| Crystal | Space group | Functional | Elastic Debye temperature [K] | experiment |
|---|---|---|---|---|
| intermetallic Ti₂Rh | I4/mmm | GGA-PBEsol | 473.4 | Ti2Rh (phase not stated): Debye temperature = 478 K (calorimetric) |